amorphous In-Ga-Zn-O (In:Ga:Zn = 2:1:3), O atom (bonded to 1 In, 1 Ga and 1 Zn; 3.79 Å from the defect) at interstitial H (charge +1; as a hydroxyl; nearest metals Zn at 2.4 Å, Zn at 2.4 Å, In at 2.7 Å, In at 2.8 Å and In at 2.8 Å) | HSE06 on r2SCAN geometries (remark: such values missed their lab check; a learned potential made the glass) | ¹⁷O QCC (C_Q): 5.19 MHz
the gas-phase ion-pair formation e⁻ + TaO(NH2)2 → Ta(NH2)2⁺ + O⁻ + e⁻ | r2SCAN-D4//ωB97X-D3(BJ) (remark: not checked against measurements; a ground state's spin is unsure) | 0 K thermochemical threshold energy: 13.22 eV
Fe-doped m-Hf0.5Zr0.5O2 (P21/c), 18.8 cat% Fe, with 4.69% compensating O vacancies, no applied stress, one SQS realization with cell contents Hf13Zr13Fe6O61 | hybrid DFT (HSE06) (remark: not checked against measurements; an electronic state is unsure) | shortest axis of the pseudocubic unit cell: 5.130 Å | intermediate edge length of the pseudocubic cell: 5.132 Å | long-axis lattice parameter of the pseudocubic cell: 5.294 Å
reaction Ni(NO)* → Ni* + NO* on Al/Ni-terminated NiAl(110) | rev-vdW-DF2 (remark: this method missed its lab check; an earlier saddle may be higher) | forward barrier E_a,fwd, referenced to the adsorbed reactant: 0.73 eV
bare Ru(0001), bis(cyclopentadienyl)ruthenium adsorbed on a full inhibitor layer of bis(dimethylamino)dimethylsilane (bound by SiMe2(NMe2)2 → SiC6H17N2* + ½ H2; 1.9 per nm²), 1.57 nm² cell | transition-state theory on r2SCAN+rVV10 (remark: not checked against measurements; with estimated vibrations) | Arrhenius activation energy of molecular desorption at 250 °C: 0.67 eV | log₁₀ of the Arrhenius prefactor for desorption of the intact molecule, in s⁻¹, at 250 °C: 16.3 | log10 of the first-order rate constant for molecular desorption in s⁻¹ at 150 °C: 8.3 | log10 of the first-order rate constant for molecular desorption in s⁻¹ at 250 °C: 9.9 | log10 of the first-order rate constant for molecular desorption in s⁻¹ at 350 °C: 10.9
perovskite-phase LaAlO3, (001) film, +2% epitaxial strain, Imma phase | r2SCAN+rVV10 (remark: not checked against measurements) | average bond length d_av of La: 2.659 Å | min. La bond length: 2.497 Å | effective coordination number (ECoN) of La: 11.1 | maximum displacement of lanthanum atoms from their ideal sites: 0.00 Å | average bond length d_av of Al: 1.912 Å | min. Al bond length: 1.875 Å
Si2H6/cubic TaN(100) adsorption system (bare surface, distorted), coverage 0.65 per nm², reacted: split into 2 × SiH3 (on Ta), 1 Si-Si bond opened | r2SCAN+rVV10 (remark: this method missed its lab check; the thin slab distorts; the surface is metastable, as it has a lower form; other products may be lower) | reactive adsorption energy from the gas (negative if exothermic): -2.52 eV
a-InGaO (In:Ga = 3:1), H atom (neighbours Ga at 1.63 Å (which has 3 O), In at 2.03 Å (5 O); nearest O at 2.67 and 2.78 Å) at an O vacancy holding one H (charge +1; as H on metal; the missing O was bonded to 3 In and 1 Ga; nearest metals Ga at 1.7 Å, In at 2.2 Å, In at 2.5 Å, Ga at 3.3 Å and In at 3.4 Å) | HSE06 on r2SCAN geometries (remark: such values missed their lab check, which had only other elements; a learned potential made the glass) | C_Q (e²qQ/h) of ²H: 0.070 MHz | asymmetry η_Q of the quadrupole coupling tensor: 0.32
theta-Al2O3 (C2/m), Si on Al's site next to interstitial H, in its lowest form at each charge | hybrid DFT (HSE06) (remark: the pair may not be bound; not checked against measurements) | transition level ε(0/2+) measured from the VBM: 3.62 eV | d(E_T − E_V)/dp, +2/0 level: -1 meV/GPa | pressure dependence of the (+2/0) level depth below E_C, d(E_C − E_T)/dP: 46 meV/GPa
ZrNCl (β form, freestanding monolayer) with C in place of one N atom | dielectric-dependent range-separated hybrid r2SCAN (remark: one charge is never the lowest in HSE06 (negative U); such values missed their lab check) | transition level ε(0/+) measured from the VBM: 1.93 eV | transition level ε(0/+) measured down from the CBM: 1.95 eV | (+1/0) transition level referenced to vacuum: -6.04 eV | transition level ε(-/0) measured from the VBM: 1.89 eV | transition level ε(-/0) measured down from the CBM: 1.99 eV | (0/-1) transition level referenced to vacuum: -6.08 eV
first transition state in the aqueous oxidation of the Si-Si bond of Si(SiH3)2(OH)-SiH3 (a cluster model of silicon) by HO2⁻, 2 further explicit waters, etchant at 1 mol/L, multistep oxidation; at this point: Si-O forms | B3LYP-D4/C-PCM | Si-Si bond distance (bond to the leaving group): 2.352 Å | imaginary-mode frequency ν_i (magnitude): 91 cm^-1 | internuclear distance of the nascent Si–O bond: 2.316 Å | forming bond–leaving group bond angle: 81 °
gaseous AuMe(NH3), name: ammine(methyl)gold | CCSD(T)//ωB97X-D3(BJ) (remark: not checked against measurements) | vertical ionization energy: 8.62 eV | IP_ad: 8.49 eV
solid cobalt (P63/mmc), etch reaction Co(s) + 2 CH3COOH(g) → Co(CH3COO)2(g) + H2(g) | rev-vdW-DF2//r2SCAN+rVV10 (remark: only r2SCAN+rVV10 has a lab check's verdict; another spin state is close in energy) | overall reaction energy per removed atom: 1.91 eV
gas-phase reaction Co(acac)3 + HF → CoF(acac)2 + Hacac, acac: acetylacetonato | r2SCAN-D4//PBE0-D3(BJ) (remark: not checked against measurements; the functionals disagree widely; a ground state's spin is unsure) | enthalpy of reaction at 298 K: 108.9 kJ mol⁻¹
elemental silicon, Cu substitutional, [defect] = 1×10²⁰ cm⁻³, q = -1, ignoring scattering from mobile carriers | r2SCAN + T-matrix and Boltzmann transport (remark: this method missed its lab check on dopants that give free carriers; rough, as its electronic state depends on the k-points; sensitive to a small gap between the defect's levels) | κ_lat at room temperature with the defects modeled as pure mass disorder: 114 W/(m K) | LTC at room temperature with the defect modelled solely by changes in interatomic force constants: 59.7 W/(m K)
clean β-Ga2O3(010), reaction Ga* + 3 HCl(g) + TMEDA(g) → Ga vacancy holding 3 H + GaCl3(TMEDA)(g) (TMEDA = tetramethylethylenediamine) at a top Ga atom (originally bonded to 3 O), 1.37 nm² supercell | rev-vdW-DF2//r2SCAN+rVV10 (remark: not checked against measurements; the surface is metastable, as it has a lower form) | overall reaction energy per removed atom: -5.20 eV
antipolar orthorhombic (Pbca) Hf0.5Zr0.5O2 where W fills 6.25% and charge-compensating vacancies fill 3.12% of the cation sites, no applied stress, one SQS realization with cell contents Zr15Hf14W2O64 | DFT (LDA) (remark: not checked against measurements) | energy referenced to the polar Pca21 structure: -2.4 meV per formula unit
low-density amorphous InGaZnO4 (4.75 g/cm³), O atom (bonded to 1 In, 1 Ga and 1 Zn at 1.82 to 2.13 Å), defect-free, melt-quenched sample 7 | r2SCAN with semicore states (remark: such values missed their lab check; a learned potential made the glass) | ¹⁷O QCC (C_Q): 5.15 MHz
perovskite-phase SrTiO3, P1 phase, (111) film, biaxial strain of +1% | DFT (PBEsol) (remark: not checked against measurements) | calculated electronic band gap: 2.11 eV
bare NiSi(010), in the setting Pnma, whose b is the shortest axis versus amorphous SiO2 with 4.1 OH per nm², initial uptake of HfCl4 after the inhibitor butanethiol (100 Pa; a layer with a one-molecule gap in each cell wherever it stays), P_prec = 10 Pa | transition-state theory on optB88-vdW//r2SCAN+rVV10 (no better than guessing on published processes) (remark: r2SCAN+rVV10 missed its lab check on sticking probabilities; first steps on ideal surfaces, not a film's selectivity; one patch of a glass that a learned potential made; the limits are for a further step that takes 1 s or no time; the slab has a lower form; this approach missed its lab check on selectivity; uptake on NiSi(010) is rough) | lower limit of lg(r_NiSi(010)/r_SiO2) at 150 °C: -9.5 | lower limit of lg(r_NiSi(010)/r_SiO2) at 250 °C: -11.0 | lower limit of lg(r_NiSi(010)/r_SiO2) at 350 °C: -11.9 | log10 of the NiSi(010)/SiO2 uptake rate ratio, upper limit, at 150 °C: 0.0 | log10 of the NiSi(010)/SiO2 uptake rate ratio, upper limit, at 250 °C: 0.0 | log10 of the NiSi(010)/SiO2 uptake rate ratio, upper limit, at 350 °C: 0.0
a-GaZnO (Ga:Zn = 5:1), O atom (bonded to 2 Ga and 1 Zn; 3.20 Å from the defect) at interstitial H (charge -1; as a hydroxyl; nearest metals Ga at 2.5 Å, Ga at 2.6 Å, Ga at 2.6 Å, Ga at 2.7 Å and Ga at 2.8 Å) | DFT (r2SCAN) (remark: such values missed their lab check; a learned potential made the glass; metals trap two of the electrons, and in HSE06 such forms are almost never as stable as charge +1) | ¹⁷O QCC (C_Q): 5.13 MHz | asymmetry η_Q of the quadrupole coupling tensor: 0.26
isolated Cu adatom on W(110) with 25% Co in the top layer | DFT (PBEsol) (remark: the added element's arrangement is assumed) | adatom–Co bond length (shortest) at the most stable site: 2.33 Å | z_ad − z_top(clean) at the lowest-energy site: 1.57 Å | Bader charge q in the most favorable site: -0.22 e | Hirshfeld spin moment (absolute value) of the adsorbed atom at its global-minimum adsorption site: 0.00 μB
Nb-substituted SrHfO3 perovskite (2 Nb replacing Hf, 1 Sr vacancy, 8-f.u. cell), most favorable arrangement found, cell and ions relaxed, space group P1, referred to pseudo-cubic axes a ≤ b ≤ c | PBEsol on r2SCAN+rVV10 geometries (remark: not checked against measurements) | average BEC of Nb along a: 7.26 e | mean Born effective charge Z*_bb of Nb: 7.18 e | average Born effective charge of Nb along the c axis: 7.22 e | average BEC of O along a: -2.84 e | mean Born effective charge Z*_bb of O: -2.83 e | average Born effective charge of O along the c axis: -2.87 e
dissociation of adsorbed HCOOH to adsorbed HCO and OH on the Rh(111) surface with CO preadsorbed at a coverage of 6.0 nm⁻², supercell area of 1.01 nm² | RPBE//rev-vdW-DF2 (remark: the barrier may be too high, as the path starts above the reactants' lowest state) | forward barrier E_a,fwd, referenced to the adsorbed reactant: 1.08 eV | transition-state energy relative to the separately adsorbed products: 0.47 eV